Simulation summary

DFT (PBEsol) gives antiperovskite OPbSr3 (space group Pm-3m, no. 221) a formation enthalpy of -1.5 eV per atom.

HSE06@PBE predicts that HfZrO4 (space group Pmmn) (+2.4% biaxial strain in the (001) plane) has a theoretical min. direct gap of 5.884 eV.